Calculated properties

r²SCAN on r²SCAN+rVV10 geometries run on hydroxylated α-cristobalite SiO2(101) (single silanols, 4.9 OH/nm²), C atom (in C16H36MgN4; bonded to 3 H and C; C-C 1.52 Å; one of 8 alike) of reacted bis(N,N'-diisopropylacetamidinato)magnesium (turned into C16H36MgN4 (with H2 from the slab, on O)), coverage 0.61 per nm² (remark: other products may be lower) finished: ground-state q_Bader(C) = 0.06 e, net Bader charge of the core-ionized carbon atom, core-hole charge included = -1.11 e, increase in the adsorbate's Bader electron population with the core hole (an overestimate of the charge transfer) = 0.06, max–min spread in initial-state C 1s chemical shifts among like atoms = 0.61 eV
r²SCAN on r²SCAN+rVV10 geometries run on unpassivated silicon (100) in the p(2×2) tilted-dimer structure, C atom (in C4H10N; bonded to 2 H, N and C; one of 2 alike) of reacted SiH3(NEt2) (split into SiH3 (on Si) and C4H10N (on Si)), coverage 0.85 per nm² (remark: other products may be lower) finished: ground-state q_Bader(C) = 0.48 e, net Bader charge of the core-ionized carbon atom, core-hole charge included = -0.73 e, increase in the adsorbate's Bader electron population with the core hole (an overestimate of the charge transfer) = 0.14
r²SCAN on r²SCAN+rVV10 geometries run on monoclinic HfO2(-111) hydroxylated to 2.3 bridged and 2.3 terminal OH groups/nm², C atom (bonded to 3 H and C; one of 2 alike) of intact adsorbed acetylacetone (enol), coverage 0.76 per nm² (remark: at best metastable, as a reacted form is lower; a bond of the surface opens) finished: ground-state q_Bader(C) = 0.09 e, net Bader charge of the core-ionized carbon atom, core-hole charge included = -1.07 e, increase in the adsorbate's Bader electron population with the core hole (an overestimate of the charge transfer) = 0.18, max–min spread in initial-state C 1s chemical shifts among like atoms = 0.29 eV
r²SCAN on r²SCAN+rVV10 geometries run on clean RuAl(110) surface, C atom (bonded to 2 H and 2 C) of intact adsorbed (2,4-dimethylpentadienyl)(ethylcyclopentadienyl)ruthenium, coverage 1.00 per nm² (remark: partly dissociated, with a bond stretched by over 18%) finished: ground-state q_Bader(C) = 0.06 e, net Bader charge of the core-ionized carbon atom, core-hole charge included = -1.08 e, increase in the adsorbate's Bader electron population with the core hole (an overestimate of the charge transfer) = 0.72
r²SCAN on r²SCAN+rVV10 geometries run on clean NiAl(110) surface, C atom (bonded to H, N and C; one of 2 alike) of intact adsorbed pyridine, coverage 1.08 per nm² finished: ground-state q_Bader(C) = 0.46 e, net Bader charge of the core-ionized carbon atom, core-hole charge included = -0.77 e, increase in the adsorbate's Bader electron population with the core hole (an overestimate of the charge transfer) = 0.92
r²SCAN on r²SCAN+rVV10 geometries run on amorphous Al2O3 with a surface fluorine density of 7.2 nm⁻², C atom (bonded to 3 H and Al; one of 2 alike) of intact adsorbed AlMe3, coverage 0.90 per nm² (remark: one small patch, and a learned potential made the glass; the surface is metastable, as it has a lower form; partly dissociated, with a bond stretched by over 18%; at best metastable, as a reacted form is lower; a bond of the surface opens) finished: ground-state q_Bader(C) = -0.76 e, net Bader charge of the core-ionized carbon atom, core-hole charge included = -1.39 e, increase in the adsorbate's Bader electron population with the core hole (an overestimate of the charge transfer) = 0.07, max–min spread in initial-state C 1s chemical shifts among like atoms = 0.15 eV
r²SCAN on r²SCAN+rVV10 geometries run on β-Si3N4(0001) with 6.0 F and 6.0 NH per nm², C atom (in C4H10AlO; bonded to H, O and 2 C) of reacted AlMe2(OiPr) (split into C4H10AlFO (with F from the slab, on F) and CH3 (on Si)), coverage 0.67 per nm² (remark: other products may be lower) finished: ground-state q_Bader(C) = 0.60 e, net Bader charge of the core-ionized carbon atom, core-hole charge included = -0.53 e, increase in the adsorbate's Bader electron population with the core hole (an overestimate of the charge transfer) = 0.07
r²SCAN run on 4H-SiC, nitrogen-oxygen pair (N_i–O_i), 4H polytype, charge -1, on the C site with 4 Si at 1.88 to 1.90 Å, atom: C with 1 N at 1.42 Å, 1 O at 1.44 Å and 2 Si at 1.83 Å, 1.4 Å from the defect finished: C Bader charge q (ground state) = -0.45 e, defect-induced change in the Bader charge on carbon = 2.28 e
r²SCAN on r²SCAN+rVV10 geometries run on adsorbate-free Mo(110), C atom (bonded to 3 C) of intact adsorbed Pt(MeCp)Me3, coverage 0.89 per nm² (remark: partly dissociated, with a bond stretched by over 18%) finished: ground-state q_Bader(C) = -0.05 e, net Bader charge of the core-ionized carbon atom, core-hole charge included = -1.22 e, increase in the adsorbate's Bader electron population with the core hole (an overestimate of the charge transfer) = 0.80
r²SCAN on r²SCAN+rVV10 geometries run on adsorbate-free Ir(111), C atom (in CH3In; bonded to 3 H and In) of reacted InMe3 (split into CH3In (on Ir) and 2 × CH3 (on Ir)), coverage 0.98 per nm² (remark: other products may be lower) finished: ground-state q_Bader(C) = -0.38 e
r²SCAN on r²SCAN+rVV10 geometries run on adsorbate-free W(110), C atom (in CH3; bonded to 3 H, and to 3 W of the surface) of reacted SiMe3(NHSiMe3) (split into C5H16NSi2 (on W) and CH3 (on W)), coverage 0.88 per nm² (remark: other products may be lower) finished: ground-state q_Bader(C) = -0.64 e, net Bader charge of the core-ionized carbon atom, core-hole charge included = -1.31 e, increase in the adsorbate's Bader electron population with the core hole (an overestimate of the charge transfer) = 0.65
r²SCAN on r²SCAN+rVV10 geometries run on gaseous tetrakis(diethylamido)hafnium (Hf(NEt2)4), C atom (bonded to 2 H, N and C; one of 8 alike), isolated molecule finished: ground-state q_Bader(C) = 0.43 e, net Bader charge of the core-ionized carbon atom, core-hole charge included = -0.71 e, max–min spread in initial-state C 1s chemical shifts among like atoms = 0.33 eV
r²SCAN on r²SCAN+rVV10 geometries run on O(2×2)/Ru(0001) surface with hcp-site O at 1/4 ML coverage, C atom (bonded to 3 H and C; one of 3 alike) of intact adsorbed tBuCOOH, coverage 0.99 per nm² (remark: the hole is probably overscreened in this small cell; a charge-transfer final state, so the main line may lie higher) finished: net Bader charge of the core-ionized carbon atom, core-hole charge included = -1.13 e, increase in the adsorbate's Bader electron population with the core hole (an overestimate of the charge transfer) = 0.46
r²SCAN on r²SCAN+rVV10 geometries run on (111) surface of TiN with a full oxygen overlayer where the next nitrogen layer would lie and hydrogen on every third oxygen atom, C atom (in C6H19N2Si, which has no bond to the surface; bonded to 3 H and Si; C-Si 1.87 Å) of reacted SiMe2(NMe2)2 (turned into C6H19N2Si (with H from the slab, with no bond to the surface)), coverage 1.08 per nm² (remark: an idealized termination; other products may be lower; a charge-transfer final state, so the main line may lie higher) finished: net Bader charge of the core-ionized carbon atom, core-hole charge included = -1.55 e, increase in the adsorbate's Bader electron population with the core hole (an overestimate of the charge transfer) = 0.86
r²SCAN run on TiSi2 in Fddd, C bound to the Si vacancy, C next to 3 Si and 1 Ti finished: Bader charge on C = -2.45 e, QTAIM atomic basin volume of C = 15.6 Å³